DFT results

[DFT-PBEsol] AuCuSn2 [P-3m1], -1.5% biaxial strain in the (10-10) plane: density of states within about 0.2 eV of the Fermi energy = 0.316 states/eV per atom, average vF = 11.39 10⁵ m/s, energy difference ΔE with respect to the unstrained lattice = 3.201 meV per atom, average in-plane stress (tensile positive) = -1.746 GPa